First-principles data

* W₃GaC₂ [P6₃/mmc, hexagonal], -1.6% (0001) biaxial strain: r2SCAN average DOS within approximately ±0.4 eV of the Fermi level 0.605 states/eV per atom, strain energy per atom 8.856 meV atom⁻¹, avg. in-plane stress (+ = tension) -6.813 GPa
* Zr₂PdAuGa₂ [P3m1, trigonal], P3m1 atomic arrangement with 50% mixed pairs: HSE06 average DOS within approximately ±0.4 eV of the Fermi level 0.433 states/eV per atom
* Ti4CoNiAl5 [Pm], -3% biaxial strain in the (010) plane: BLYP average DOS within approximately ±0.4 eV of the Fermi level 0.617 states/eV per atom
* La₄AsSe₂S [Fmmm, orthorhombic]: PBEsol average DOS within approximately ±0.4 eV of the Fermi level 0.505 states/eV per atom